Calculated properties

Pd$_2$CoNiSn$_8$ in I4/mmm
functional: DFT (r2SCAN)
remark: doubtful
excess enthalpy over a mechanical mixture of P4/mmm PdNiSn$_4$ and P4/mmm PdCoSn$_4$: 2.829 meV per atom